Calculations on substitutional bromine (Br_C) in carbon (space group Fd-3m, no. 227) with r²SCAN with HSE06 band edges yield a (0/-) thermodynamic transition level above the valence band edge of 4.12 eV and a (0/-) thermodynamic transition level below the conduction band edge of 1.19 eV. With DFT (r2SCAN), we obtain for the ScVP(100) surface (space group P4/nmm, no. 129) (terminated by ScVP over ScVP) an outward shift δz of outer Sc atoms with respect to mid-slab of 0.01 Å, an outward shift δz of outer V atoms with respect to mid-slab of -0.12 Å and an outward shift δz of outer P atoms with respect to mid-slab of -0.02 Å.